Computed values

KGa2F6 (Fm-3m); r2SCAN; magnetic moment 0.00 Bohr magnetons per atom
Cu2HgGeSeS3 (Cm); r2SCAN+rVV10; magnetic moment 0.00 Bohr magnetons per atom
ScCoSb (F-43m); r2SCAN; magnetic moment 0.00 Bohr magnetons per atom
Mo3N4 (Pnnm); PBEsol; magnetic moment 0.00 Bohr magnetons per atom
LiSc3O3N (Pm-3m); PBEsol; magnetic moment 0.00 Bohr magnetons per atom
SrSn2Sb2 (P-3m1); r2SCAN+rVV10; magnetic moment 0.00 Bohr magnetons per atom
ordered In0.25Ga0.75N (P63mc); HSE06; magnetic moment 0.00 Bohr magnetons per atom
MgPt2O4 (P42/mmc); r2SCAN; magnetic moment 0.11 Bohr magnetons per atom
CIPS (copper indium thiophosphate) (Cc); r2SCAN+rVV10; magnetic moment 0.00 Bohr magnetons per atom
ordered Sn0.5Ge0.5B3 (Imma); HSE06; magnetic moment 0.00 Bohr magnetons per atom
Al2WO6 (P42/mnm); r2SCAN+U; magnetic moment 0.00 Bohr magnetons per atom
Bi2GeSe4 (Cm); r2SCAN+D4; magnetic moment 0.00 Bohr magnetons per atom
Ge6As2P6Se3 (P31m); r2SCAN+D4; magnetic moment 0.00 Bohr magnetons per atom
MgMnS2 (P-4m2); r2SCAN; magnetic moment 0.00 Bohr magnetons per atom
ZnSi6P2 (I41/amd); r2SCAN; magnetic moment 0.00 Bohr magnetons per atom
MgCuGe (P4/nmm); r2SCAN+rVV10; magnetic moment 0.00 Bohr magnetons per atom
TcN (F-43m); HSE06+D3; magnetic moment 0.00 Bohr magnetons per atom
LuIr3Te2 (P-3m1); r2SCAN+D4; magnetic moment 0.00 Bohr magnetons per atom
SrLa2Bi2O2 (I4/mmm); r2SCAN; magnetic moment 0.00 Bohr magnetons per atom
Rb4Cu6O5 (P63/m); r2SCAN+U; magnetic moment 0.00 Bohr magnetons per atom
CaAg4Sb2 (R-3m); r2SCAN; magnetic moment 0.00 Bohr magnetons per atom
K4ZnMnV4O14 (C2/m); r2SCAN+U (remark: the magnetic order is undecided); magnetic moment 0.21 Bohr magnetons per atom
Be2SiO4 (R-3); r2SCAN; magnetic moment 0.00 Bohr magnetons per atom
SrMg2Al2N4 (P4/m); HSE06; magnetic moment 0.00 Bohr magnetons per atom
Zr2S3 (R-3m); r2SCAN+rVV10; magnetic moment 0.00 Bohr magnetons per atom
BiScS3 (P21/m); r2SCAN+rVV10; magnetic moment 0.00 Bohr magnetons per atom
TaMo2 (Cmcm); r2SCAN; magnetic moment 0.00 Bohr magnetons per atom
Ni4SiO7 (P63); r2SCAN+U; magnetic moment 0.00 Bohr magnetons per atom
TiNI (titanium nitride iodide) (P4/nmm); r2SCAN+rVV10; magnetic moment 0.00 Bohr magnetons per atom
ordered KAs0.5P0.5 (P212121); r2SCAN+rVV10; magnetic moment 0.00 Bohr magnetons per atom
Cu2MgO4 (Fd-3m); r2SCAN; magnetic moment 0.57 Bohr magnetons per atom
KNa5AlAs3 (C2/m); r2SCAN; magnetic moment 0.00 Bohr magnetons per atom